First-principles data

## BaSn(001) slab [Cmcm], 14.2 Å thick
GGA-PBE results
mean distance to the nearest neighbour: 3.304 Å
distance between the film's outermost nuclei: 12.25 Å
shortest distance between two atoms: 2.910 Å